DFT results

compound	symmetry	theory	result	expt.
TiTe (titanium monotelluride)	P6₃/mmc	r2SCAN+rVV10	density ρ 6.38 g/cc; decomposition energy ΔE_d (compound minus competing phases) 50 meV/atom; atomisation energy per atom 4.46 eV/atom; DOS at the Fermi level 0.43 per eV per atom	-
C₂₀H₅₆Br	Pm	r2SCAN+rVV10	density ρ 0.86 g/cc; decomposition energy ΔE_d (compound minus competing phases) 46 meV/atom; atomisation energy per atom 3.91 eV/atom; DOS at the Fermi level 0.03 per eV per atom	-
NdSi3O	P-3m1	r2SCAN+rVV10	density ρ 4.17 g/cc; decomposition energy ΔE_d (compound minus competing phases) 52 meV/atom	-
InPd₂Ca	Fm3̄m	PBEsol	density ρ 8.25 g/cc; decomposition energy ΔE_d (compound minus competing phases) 42 meV/atom; DOS at the Fermi level 0.49 per eV per atom	-
ScAlO3	R3c	r²SCAN	density ρ 4.08 g/cc; decomposition energy ΔE_d (compound minus competing phases) 55 meV/atom; atomisation energy per atom 6.76 eV/atom	ScAlO3 (perovskite, Pnma): density 4.28 g/cm³
Ga₇AsN₈	Cm	r2SCAN+rVV10	density ρ 5.92 g/cc; decomposition energy ΔE_d (compound minus competing phases) 64 meV/atom; atomisation energy per atom 4.48 eV/atom	-
In₂Zn₄As₃I₅	Cmm2	r2SCAN+rVV10	density ρ 5.15 g/cc; decomposition energy ΔE_d (compound minus competing phases) 40 meV/atom; atomisation energy per atom 2.50 eV/atom	-
Hf₇C₅Cl₄	P3̄m1	PBEsol	density ρ 9.42 g/cc; decomposition energy ΔE_d (compound minus competing phases) 9 meV/atom; DOS at the Fermi level 0.43 per eV per atom	-